DFT results

compound & symmetry & functional & result \\
\hline
In3Ga9Sn2 & Immm & r2SCAN & electron occupation of the 5s subshell per indium atom 1.4; mean energy of the filled indium 5s states measured from the Fermi level -4.04 eV; electron occupation of the 5p subshell per indium atom 1.3; mean energy of the filled indium 5p states measured from the Fermi level -4.09 eV; electron occupation of the 4s subshell per gallium atom 1.2; mean energy of the filled gallium 4s states measured from the Fermi level -5.70 eV \\
Rb$_{3}$NbPoSe$_{3}$ & R3m & r2SCAN+rVV10 & electron occupation of the 4p subshell per rubidium atom 6.0; occupied Rb 4p band center relative to the valence band maximum -10.51 eV; electron occupation of the 4d subshell per niobium atom 3.9; electron occupation of the 6p subshell per polonium atom 4.8; occupied Po 6p band center relative to the valence band maximum -0.77 eV; electron occupation of the 4p subshell per selenium atom 4.7 \\
CaCu5-type NdIr$_{5}$ & - & r2SCAN & electron occupation of the 5d subshell per neodymium atom 2.2; mean energy of the filled neodymium 5d states measured from the Fermi level -2.88 eV; electron occupation of the 5d subshell per iridium atom 7.9; mean energy of the filled iridium 5d states measured from the Fermi level -3.06 eV \\
C14H13N3O4S2 & P-1 & r2SCAN+rVV10 & electron occupation of the 2p subshell per carbon atom 2.7; occupied C 2p band center relative to the valence band maximum -5.48 eV; electron occupation of the 1s subshell per hydrogen atom 0.6; occupied H 1s band center relative to the valence band maximum -6.15 eV; electron occupation of the 2p subshell per oxygen atom 4.7; occupied O 2p band center relative to the valence band maximum -4.61 eV \\
Ir$_{2}$PdAl$_{8}$ & Immm & r2SCAN & electron occupation of the 5d subshell per iridium atom 8.2; mean energy of the filled iridium 5d states measured from the Fermi level -3.99 eV; electron occupation of the 4d subshell per palladium atom 9.3; mean energy of the filled palladium 4d states measured from the Fermi level -4.76 eV; electron occupation of the 3p subshell per aluminum atom 2.1; mean energy of the filled aluminum 3p states measured from the Fermi level -4.92 eV \\
Tl$_{4}$HfTe$_{4}$ & R$\bar{3}$ & r2SCAN+rVV10 & electron occupation of the 6s subshell per thallium atom 1.8; occupied Tl 6s band center relative to the valence band maximum -5.17 eV; electron occupation of the 6p subshell per thallium atom 1.2; electron occupation of the 5d subshell per hafnium atom 2.8; electron occupation of the 5s subshell per tellurium atom 1.7; occupied Te 5s band center relative to the valence band maximum -10.90 eV \\
BaSrAg2In2 & P-3m1 & r2SCAN & electron occupation of the 5p subshell per barium atom 6.0; mean energy of the filled barium 5p states measured from the Fermi level -13.96 eV; electron occupation of the 4d subshell per silver atom 9.8; mean energy of the filled silver 4d states measured from the Fermi level -4.74 eV; electron occupation of the 5s subshell per indium atom 1.6; mean energy of the filled indium 5s states measured from the Fermi level -5.33 eV \\
NiCu6Ga & I4/mmm & r2SCAN & electron occupation of the 4p subshell per gallium atom 2.7; mean energy of the filled gallium 4p states measured from the Fermi level -4.30 eV \\
PdAu$_{5}$Bi$_{4}$ & I4 & r2SCAN & electron occupation of the 4d subshell per palladium atom 9.4; mean energy of the filled palladium 4d states measured from the Fermi level -2.88 eV; electron occupation of the 5d subshell per gold atom 9.7; mean energy of the filled gold 5d states measured from the Fermi level -4.57 eV; electron occupation of the 6s subshell per bismuth atom 1.9; mean energy of the filled bismuth 6s states measured from the Fermi level -11.03 eV \\
Ti$_{2}$CoIr$_{2}$CuAl$_{2}$ & P$\bar{4}$m2 & r2SCAN & electron occupation of the 3d subshell per copper atom 9.7; mean energy of the filled copper 3d states measured from the Fermi level -3.61 eV; electron occupation of the 3p subshell per aluminum atom 2.6; mean energy of the filled aluminum 3p states measured from the Fermi level -3.92 eV \\
ScTaB$_{4}$ & Immm & r2SCAN & electron occupation of the 3d subshell per scandium atom 2.0; mean energy of the filled scandium 3d states measured from the Fermi level -3.69 eV; electron occupation of the 5d subshell per tantalum atom 3.8; mean energy of the filled tantalum 5d states measured from the Fermi level -4.19 eV; electron occupation of the 2p subshell per boron atom 2.5; mean energy of the filled boron 2p states measured from the Fermi level -5.34 eV \\
Mn$_{23}$FeO$_{32}$ & P$\bar{1}$ & r2SCAN+U & electron occupation of the 3d subshell per manganese atom 5.0; occupied Mn 3d band center relative to the valence band maximum -3.45 eV; electron occupation of the 3d subshell per iron atom 5.7; occupied Fe 3d band center relative to the valence band maximum -6.33 eV; electron occupation of the 2p subshell per oxygen atom 5.1; occupied O 2p band center relative to the valence band maximum -3.99 eV \\
Sr$_{2}$Co(SeO$_{3}$)$_{2}$Cl$_{2}$ & P2$_{1}$/c & r2SCAN+U & electron occupation of the 2p subshell per oxygen atom 5.0; occupied O 2p band center relative to the valence band maximum -2.90 eV \\
Gd2CF2 & P-3m1 & r2SCAN & electron occupation of the 2p subshell per fluorine atom 5.5; occupied F 2p band center relative to the valence band maximum -6.53 eV \\
SrRh$_{2}$Sb$_{2}$ & C2/m & r2SCAN & electron occupation of the 4d subshell per rhodium atom 8.6; mean energy of the filled rhodium 4d states measured from the Fermi level -2.45 eV; electron occupation of the 5s subshell per antimony atom 1.6; mean energy of the filled antimony 5s states measured from the Fermi level -9.97 eV; electron occupation of the 5p subshell per antimony atom 3.5; mean energy of the filled antimony 5p states measured from the Fermi level -3.64 eV \\
K2PtAs2Se6 & P-3 & r2SCAN+rVV10 & electron occupation of the 4p subshell per arsenic atom 2.9; electron occupation of the 4p subshell per selenium atom 4.5; occupied Se 4p band center relative to the valence band maximum -2.72 eV \\
MoFeRuZn & F$\bar{4}$3m & r2SCAN & electron occupation of the 4d subshell per molybdenum atom 5.4; mean energy of the filled molybdenum 4d states measured from the Fermi level -3.05 eV; electron occupation of the 3d subshell per iron atom 6.7; mean energy of the filled iron 3d states measured from the Fermi level -2.72 eV; electron occupation of the 4d subshell per ruthenium atom 7.5; mean energy of the filled ruthenium 4d states measured from the Fermi level -2.91 eV \\
Na$_{3}$Sr$_{3}$SbAs$_{2}$ & P$\bar{6}$2m & r2SCAN+rVV10 & electron occupation of the 4p subshell per arsenic atom 4.9; occupied As 4p band center relative to the valence band maximum -1.20 eV \\
ZnGa$_{3}$ON$_{3}$ & P1 & r2SCAN & electron occupation of the 3d subshell per zinc atom 9.9; occupied Zn 3d band center relative to the valence band maximum -5.27 eV; electron occupation of the 4s subshell per gallium atom 0.7; occupied Ga 4s band center relative to the valence band maximum -7.31 eV; electron occupation of the 4p subshell per gallium atom 0.9; occupied Ga 4p band center relative to the valence band maximum -3.61 eV \\
NaCuUTe$_{3}$ & Cmcm & r2SCAN+rVV10 & electron occupation of the 3d subshell per copper atom 9.8; occupied Cu 3d band center relative to the valence band maximum -2.28 eV; electron occupation of the 6d subshell per uranium atom 2.5; electron occupation of the 5f subshell per uranium atom 3.0; occupied U 5f band center relative to the valence band maximum -0.53 eV; electron occupation of the 5s subshell per tellurium atom 1.7 \\
Mn$_{3}$PS$_{8}$ & R$\bar{3}$m & r2SCAN+rVV10 & electron occupation of the 3d subshell per manganese atom 5.3; occupied Mn 3d band center relative to the valence band maximum -3.64 eV; electron occupation of the 3p subshell per phosphorus atom 2.8; electron occupation of the 3p subshell per sulfur atom 4.5; occupied S 3p band center relative to the valence band maximum -3.54 eV \\
Cu2ZnTiS4 & I-42m & r2SCAN & electron occupation of the 3d subshell per copper atom 9.7; occupied Cu 3d band center relative to the valence band maximum -1.77 eV; electron occupation of the 3d subshell per zinc atom 10; occupied Zn 3d band center relative to the valence band maximum -7.06 eV; electron occupation of the 3d subshell per titanium atom 2.6; occupied Ti 3d band center relative to the valence band maximum -2.71 eV \\
Y$_{4}$InTe$_{3}$ & Cmmm & r2SCAN+rVV10 & electron occupation of the 4d subshell per yttrium atom 2.1; mean energy of the filled yttrium 4d states measured from the Fermi level -2.86 eV; electron occupation of the 5s subshell per indium atom 1.2; mean energy of the filled indium 5s states measured from the Fermi level -5.61 eV; electron occupation of the 5p subshell per indium atom 2.6; mean energy of the filled indium 5p states measured from the Fermi level -1.31 eV \\
SrRh$_{6}$GeAs$_{3}$ & P$\bar{6}$m2 & r2SCAN & electron occupation of the 4s subshell per arsenic atom 1.6; mean energy of the filled arsenic 4s states measured from the Fermi level -12.12 eV; electron occupation of the 4p subshell per arsenic atom 3.5; mean energy of the filled arsenic 4p states measured from the Fermi level -4.63 eV \\
BaPtIn4 & Pmma & r2SCAN & electron occupation of the 5p subshell per indium atom 2.1; mean energy of the filled indium 5p states measured from the Fermi level -3.25 eV \\
Ba$_{2}$Sr$_{6}$MnTi$_{7}$O$_{24}$ & Cmm2 & r2SCAN+U & electron occupation of the 5p subshell per barium atom 5.9; occupied Ba 5p band center relative to the valence band maximum -10.04 eV; electron occupation of the 3d subshell per manganese atom 4.8; occupied Mn 3d band center relative to the valence band maximum -4.09 eV; electron occupation of the 3d subshell per titanium atom 1.9; occupied Ti 3d band center relative to the valence band maximum -3.30 eV \\
CePtSi$_{2}$ & Cmcm & r2SCAN & electron occupation of the 5d subshell per cerium atom 2.3; mean energy of the filled cerium 5d states measured from the Fermi level -2.75 eV; electron occupation of the 4f subshell per cerium atom 1.1; mean energy of the filled cerium 4f states measured from the Fermi level -0.39 eV; electron occupation of the 5d subshell per platinum atom 8.9; mean energy of the filled platinum 5d states measured from the Fermi level -4.71 eV \\
CrPO$_{4}$·H$_{2}$O & C2/c & r2SCAN+U & electron occupation of the 3d subshell per chromium atom 4.0; occupied Cr 3d band center relative to the valence band maximum -2.68 eV; electron occupation of the 1s subshell per hydrogen atom 0.4; occupied H 1s band center relative to the valence band maximum -8.64 eV; electron occupation of the 3p subshell per phosphorus atom 1.0; occupied P 3p band center relative to the valence band maximum -5.93 eV \\
Ca$_{2}$Ir$_{5}$B$_{4}$ & Fmmm & r2SCAN & electron occupation of the 5d subshell per iridium atom 8.0; mean energy of the filled iridium 5d states measured from the Fermi level -3.32 eV; electron occupation of the 2p subshell per boron atom 2.6; mean energy of the filled boron 2p states measured from the Fermi level -4.32 eV \\
Ca$_{5}$Cu$_{2}$Sn & I4/mcm & r2SCAN & electron occupation of the 3d subshell per copper atom 9.9; mean energy of the filled copper 3d states measured from the Fermi level -2.92 eV; electron occupation of the 5s subshell per tin atom 1.8; mean energy of the filled tin 5s states measured from the Fermi level -7.16 eV; electron occupation of the 5p subshell per tin atom 4.5; mean energy of the filled tin 5p states measured from the Fermi level -1.69 eV \\
C$_{4}$H$_{2}$N$_{5}$NaO & P2$_{1}$/c & r2SCAN+rVV10 & electron occupation of the 1s subshell per hydrogen atom 0.4; occupied H 1s band center relative to the valence band maximum -5.63 eV \\
BaRh2Al3 & Cmcm & r2SCAN & electron occupation of the 5p subshell per barium atom 5.9; mean energy of the filled barium 5p states measured from the Fermi level -13.67 eV; electron occupation of the 4d subshell per rhodium atom 8.5; mean energy of the filled rhodium 4d states measured from the Fermi level -2.68 eV; electron occupation of the 3p subshell per aluminum atom 2.2; mean energy of the filled aluminum 3p states measured from the Fermi level -2.93 eV \\